| crystal | symmetry | case | method | remark | result |
|---|---|---|---|---|---|
| Nb2Rh2AsP | P21/m | - | DFT-PBEsol | - | near-Fermi-level density of states (DOS, window half-width ≈ 0.4 eV) 0.633 states/eV per atom; shear modulus (VRH average) 86.93 GPa; Young's modulus (Voigt–Reuss–Hill average) 232.4 GPa; highest Gamma-point phonon wavenumber of the calculated cell 398.1 1/cm; E_mix (ref. NbRhP and NbRhAs, both Pnma) 0.616 meV per atom; isotropic Poisson ratio (VRH) 0.337 |
| ZrNb5N6 | No. 155 | neutral oxygen interstitial defect, pure-element reservoirs, 48-atom supercell | DFT-HSE06 | doubtful: it includes the strain energy of another functional's geometry | defect formation energy 0.84 eV |